| compound | case | method | remark | result |
|---|---|---|---|---|
| the gas-phase ligand exchange SiH2I2 + Zn(C2H5)2 → SiH2ICH2CH3 + Zn(C2H5)I | - | PBE0-D3(BJ)//ωB97X-D3(BJ) | not checked against measurements | heat of reaction ΔH at 298 K -117.9 kJ/mol |
| gas-phase reaction SiMe3(NEt2) + H2O → SiMe3(OH) + HNEt2 | - | PBE0-D3(BJ) | not checked against measurements | heat of reaction at 298 K (ΔH, negative if exothermic) -46.3 kJ/mol; reaction entropy at 298 K and 1 bar 30 J/(mol K) |
| gas-phase reaction Si(CH3)3(N(C(CH3)(NCH3))(CH3)) → CH3NC(CH3)NCH2 + SiH(CH3)3 | - | rev-vdW-DF2//PBE0-D3(BJ) | not checked against measurements | ΔH$_{rxn}$ at 298 K 164.4 kJ/mol |
| gas-phase reaction LaEt3 + H2O → LaEt2(OH) + C2H6 | - | ωB97M-V//PBE0-D3(BJ) | not checked against measurements | heat of reaction at 298 K (ΔH, negative if exothermic) -193.5 kJ/mol; reaction free energy at 298 K and 1 bar -199 kJ/mol; reaction free energy at 500 K and 1 bar -204 kJ/mol; reaction free energy at 700 K and 1 bar -208 kJ/mol |
| gas-phase reaction cyclo[C(CH(CH3)2)CH2CH2CH(CH3)CH2CH] → cyclo[C(C(CH2)(CH3))CH2CH2CH(CH3)CH2CH] + H2 | - | RPBE//PBE0-D3(BJ) | not checked against measurements | ΔH$_{rxn}$ at 298 K 85.9 kJ/mol |
| gas-phase reaction Zn(N(CH3)2)(C2H5) → Zn(C2H5) + N(CH3)2 | - | ωB97M-V//PBE0-D3(BJ) | not checked against measurements | ΔH$_{rxn}$ at 298 K 282.9 kJ/mol |
| gas-phase reaction SiI2(CH3)2 → SiI2CH2 + CH4 | - | ωB97M(2)//PBE0-D3(BJ) | not checked against measurements | ΔH$_{rxn}$ at 298 K 240.2 kJ/mol |
| gas-phase reaction cyclo[CH(CH(CH3)2)CH2CH2CH(CH3)CH2CH2] → cyclo[CH(CH(CH3)2)CH2CH2CH(CH3)CHCH] + H2 | - | r2SCAN-D4//PBE0-D3(BJ) | not checked against measurements | ΔH$_{rxn}$ at 298 K 115.3 kJ/mol |
| gas-phase reaction MoCl5 → MoCl4 + Cl | - | rev-vdW-DF2//PBE0-D3(BJ) | - | ΔH$_{rxn}$ at 298 K 233.3 kJ/mol |
| the gas-phase reaction Al(acac)Cl2 → Al(CH3C(O)CHC(CH2)O)Cl2 + H | acac: acetylacetonate | PBE0-D3(BJ) | not checked against measurements | ΔH$_{rxn}$ at 298 K 377.4 kJ/mol; reaction entropy at 298 K and 1 bar 117 J/(mol K) |
| gas-phase reaction Al(CH3CH(CH2)CH3)2Br → AlH(CH3CH(CH2)CH3)Br + CH3C(CH2)CH3 | - | RPBE//PBE0-D3(BJ) | the same calculation in ωB97M-V missed its lab check | ΔH$_{rxn}$ at 298 K 71.5 kJ/mol |
| gas-phase abstraction Ru(CH3)Cp(CO)2 + H → Ru(CH2)Cp(CO)2 + H2 | - | ωB97M-V//ωB97X-D3(BJ) | this method missed its lab check on transition metals' reaction enthalpies | heat of reaction ΔH at 298 K -15.3 kJ/mol; Gibbs free energy change for the reaction at 100 °C and 1 bar -27.3 kJ/mol; Gibbs free energy change for the reaction at 200 °C and 1 bar -30.8 kJ/mol; Gibbs free energy change for the reaction at 300 °C and 1 bar -34.3 kJ/mol; Gibbs free energy change for the reaction at 400 °C and 1 bar -38.0 kJ/mol |
| gas-phase reaction Al(C2H5)Cl2 → AlCl2 + C2H5 | - | ωB97M-V//PBE0-D3(BJ) | not checked against measurements | ΔH$_{rxn}$ at 298 K 334.4 kJ/mol |
| the gas-phase abstraction Ru(PhEt)(chd) + H → Ru(cyclo[CH2CHCHCHCHCH])(PhEt) + H2 | PhEt: ethylbenzene, chd: 1,3-cyclohexadiene | PW6B95-D3(BJ)//ωB97X-D3(BJ) | the same calculation in ωB97M-V missed its lab check on transition metals' reaction enthalpies | heat of reaction ΔH at 298 K -83.4 kJ/mol |
| gas-phase reaction SiMe3(NMe2) → SiHMe3 + MeN=CH2 | - | ωB97M-V//PBE0-D3(BJ) | not checked against measurements | heat of reaction at 298 K (ΔH, negative if exothermic) 149.8 kJ/mol; reaction free energy at 298 K and 1 bar 102 kJ/mol; reaction free energy at 500 K and 1 bar 68 kJ/mol; reaction free energy at 700 K and 1 bar 35 kJ/mol |
| gas-phase reaction Ru(dmpd)2 → Ru(dmpd) + dmpd | dmpd: 2,4-dimethylpentadienyl | PBE0-D3(BJ) | not checked against measurements | ΔH$_{rxn}$ at 298 K 436.3 kJ/mol; reaction entropy at 298 K and 1 bar 243 J/(mol K) |
| the gas-phase reaction Al(N(CH3)2)2I → AlH(N(CH3)2)I + CH3NCH2 | - | rev-vdW-DF2//PBE0-D3(BJ) | not checked against measurements | ΔH$_{rxn}$ at 298 K 152.6 kJ/mol |
| gas-phase protolysis Ir(EtCp)(cod) + N2H4 → Ir(NH2NH)(cod) + EtCpH | EtCpH: 1-ethylcyclopentadiene, cod: 1,5-cyclooctadiene | ωB97M-V//ωB97X-D3(BJ) | this method missed its lab check on transition metals' reaction enthalpies | heat of reaction ΔH at 298 K 155.4 kJ/mol; Gibbs free energy change for the reaction at 100 °C and 1 bar 144.7 kJ/mol; Gibbs free energy change for the reaction at 200 °C and 1 bar 141.4 kJ/mol; Gibbs free energy change for the reaction at 300 °C and 1 bar 138.0 kJ/mol; Gibbs free energy change for the reaction at 400 °C and 1 bar 134.6 kJ/mol |
| gas-phase reaction TiF$_{4}$ + N$_{2}$H$_{4}$ → Ti(NH$_{2}$NH)F$_{3}$ + HF | - | r2SCAN-D4//ωB97X-D3(BJ) | the same calculation in ωB97M-V missed its lab check on transition metals' reaction enthalpies | heat of reaction ΔH at 298 K 49.8 kJ/mol |
| gas-phase reaction cyclo[C(O)CH2CHCHCHCHCHCH] → cyclo[C(O)CH2CHCHCHCHCCH] + H | - | optB88-vdW//PBE0-D3(BJ) | not checked against measurements; a species has a lower, rearranged form | ΔH$_{rxn}$ at 298 K 390.6 kJ/mol |
| the gas-phase reaction CH3Cl → CH3 + Cl | - | rev-vdW-DF2//PBE0-D3(BJ) | - | ΔH$_{rxn}$ at 298 K 356.5 kJ/mol |
| gas-phase oxidative addition Ir(MeCp) + HCl → IrH(MeCp)Cl | - | CCSD(T)//ωB97X-D3(BJ) | the same calculation in ωB97M-V missed its lab check on transition metals' reaction enthalpies; strong spin-orbit coupling is left out | heat of reaction ΔH at 298 K -360.3 kJ/mol |
| gas-phase reaction Zn(C2H5)(hfac) → Zn + CH3CH2OC(CF3)CHC(CF3)O | hfac: hexafluoroacetylacetonate | rev-vdW-DF2//PBE0-D3(BJ) | not checked against measurements | ΔH$_{rxn}$ at 298 K 157.8 kJ/mol |
| gas-phase reaction Ta(O)Et3 → Ta(O)HEt2 + C2H4 | - | PBE0-D3(BJ) | not checked against measurements | heat of reaction at 298 K (ΔH, negative if exothermic) 138.2 kJ/mol; reaction entropy at 298 K and 1 bar 136 J/(mol K) |
| the gas-phase reaction AlCl2F → AlCl2 + F | - | r2SCAN-D4//PBE0-D3(BJ) | not checked against measurements | ΔH$_{rxn}$ at 298 K 626.3 kJ/mol |
| gas-phase ligand-exchange reaction Rh(CH$_{2}$CHCH$_{2}$)$_{3}$ + Al(C$_{2}$H$_{5}$)$_{3}$ → Rh(CH$_{2}$CHCH$_{2}$)$_{2}$(C$_{2}$H$_{5}$) + Al(CH$_{2}$CHCH$_{2}$)(C$_{2}$H$_{5}$)$_{2}$ | - | r2SCAN-D4//ωB97X-D3(BJ) | not checked against measurements | heat of reaction ΔH at 298 K 31.6 kJ/mol |
| gas-phase ligand-exchange reaction AlH(CH$_{3}$)$_{2}$ + Si$_{2}$H$_{6}$ → AlH$_{2}$(CH$_{3}$) + CH$_{3}$SiH$_{2}$SiH$_{3}$ | - | PW6B95-D3(BJ)//ωB97X-D3(BJ) | not checked against measurements | heat of reaction ΔH at 298 K 5.5 kJ/mol |
| gas-phase reaction Si(nBu)F3 → SiHF3 + C4H8 | C4H8: 1-butene | PBE0-D3(BJ) | not checked against measurements | heat of reaction at 298 K (ΔH, negative if exothermic) 147.6 kJ/mol; reaction entropy at 298 K and 1 bar 162 J/(mol K) |
| gas-phase reaction CH3CH2CH2N(CH3)CH3 → CH3N(CH2)CH3 + C2H5 | - | r2SCAN+rVV10//PBE0-D3(BJ) | not checked against measurements | ΔH$_{rxn}$ at 298 K 297.6 kJ/mol |
| the gas-phase ligand exchange AlF3 + TiCl4 → AlClF2 + TiCl3F | - | ωB97M-V//ωB97X-D3(BJ) | not checked against measurements | heat of reaction ΔH at 298 K -5.2 kJ/mol; Gibbs free energy change for the reaction at 100 °C and 1 bar -13.6 kJ/mol; Gibbs free energy change for the reaction at 200 °C and 1 bar -16.0 kJ/mol; Gibbs free energy change for the reaction at 300 °C and 1 bar -18.5 kJ/mol; Gibbs free energy change for the reaction at 400 °C and 1 bar -21.0 kJ/mol |
| gas-phase reaction In(NEt2)3 + NH3 → In(NH2)(NEt2)2 + HNEt2 | - | ωB97M-V//PBE0-D3(BJ) | not checked against measurements | heat of reaction at 298 K (ΔH, negative if exothermic) -0.8 kJ/mol; reaction free energy at 298 K and 1 bar -15 kJ/mol; reaction free energy at 500 K and 1 bar -26 kJ/mol; reaction free energy at 700 K and 1 bar -38 kJ/mol |
| gas-phase reaction Pt(acac)2 + H2O → Pt(OH)(acac) + Hacac | acac: acetylacetonato | PBE0-D3(BJ) | not checked against measurements | heat of reaction at 298 K (ΔH, negative if exothermic) 199.6 kJ/mol; reaction entropy at 298 K and 1 bar 81 J/(mol K) |